DFT results

Formula & Symmetry & System & Theory & Remark & Result \\
\hline
the aqueous cleavage of the Ge-Ge bond of GeH2F-GeH3 (a cluster model of germanium) by HF2⁻ & - & 3 further explicit waters, etchant at 1 mol/L, associative path & ωB97M-V/SMD//B3LYP-D4 & this method missed its lab check & E_elec(RC) rel. to isolated reactants -27.7 kJ mol⁻¹; electronic energy of INT1 (adduct) relative to the isolated reactants -36.2 kJ mol⁻¹; electronic energy of the second transition state relative to the separated reactants (Ge-F forms, Ge-Ge breaks and H transfer) 78.9 kJ/mol; ΔE_el(separated reactants → IM2, bond broken and new group on the central atom) 60.2 kJ mol⁻¹; ΔE(TS3, H transfer) relative to isolated reactants 70.8 kJ mol⁻¹; electronic energy of the post-reaction complex with respect to the separated reactants -55.5 kJ mol⁻¹ \\
pyrite-type nickel diarsenide & - & r2SCAN structure & HSE06 & - & ρλ at constant λ 39.2 ×10⁻¹⁶ Ω m² \\
trigonal diniobium nitride (Nb2N) & P-31m, trigonal & hydrogen trapped by the niobium vacancy, H next to 3 Nb and 1 N, including the vacancy's formation, H taken from H2 gas, removed Nb referred to the pure element & PBEsol on rescaled r²SCAN geometries & not checked against measurements & E_sol (no ZPE) 2.61 eV; energy of dissolution (r2SCAN ZPVE included) 2.67 eV \\
hydroxylated (001) surface of monoclinic HfO2 with 7.6 bridging OH groups per nm² & - & band of the antisymmetric deformation of CH3 bonded to Si (6 modes per cell) at the reacting site after the step O-H* + SiMe3(NMe2) → O-SiMe3* + HNMe2, 1.1 nm² cell & r²SCAN+rVV10 & not checked against measurements; the product may have lower forms & IR intensity per cell with the field normal to the surface 7.7 km/mol \\